First-principles data

Compound  System  Functional  Remark  Result
BHCl₂* → BCl₂* + H* on Co(0001)  -  rev-vdW-DF2  not checked against measurements  reaction energy (each species adsorbed separately) 0.15 eV
m-HfO₂(001)/a-SiO₂ heterostructure  Hf atom (bonded to 7 O at 2.04 to 2.43 Å; 2.5 Å from the defect's centre; 0.7 Å into the monoclinic HfO2 from the interface) at interstitial H (charge +1; 0.4 Å into the amorphous SiO2 from the interface) in a stack  HSE06 hybrid DFT  one small model of the interface  intrinsic-atomic-orbital (IAO) charge of Hf (ground state) 1.67 e